DFT results

Task: estimate the GGA-PBEsol result for tin-site magnesium (Mg(Sn)) in SnTi₂ (P6₃/mmc) (1 in 12).
Answer: density of states within about 0.4 eV of the Fermi level 0.964 states/eV per atom

Task: estimate the r²SCAN result for a neutral bismuth vacancy defect (v(Bi)) (site 2 of 2) in Bi₃AsSe₂ (C2/c) (36-atom cell, from the pure elements) (remark: doubtful: the cells may differ in a second way, such as a distortion that only some of them made, so their differences needn't come from the stated change).
Answer: formation energy -0.89 eV